Computed values

Q: What does optB86b-vdW give for V2MoTe6 (C2/m) (+0.75% uniaxial strain along [100])?
A: The N(E) within ~0.2 eV of EF is 0.425 states/eV per atom.

Task: estimate the rev-vdW-DF2 result for HfSn₂Se₆ (R-3) (+2% biaxial strain in the (0001) plane, other dimensions held).
Answer: N(E) within ~0.2 eV of EF 0.271 states/eV per atom, ΔE vs. the undeformed cell 7.016 meV atom⁻¹ and direction-averaged in-plane stress σip (positive for tension) 2.071 GPa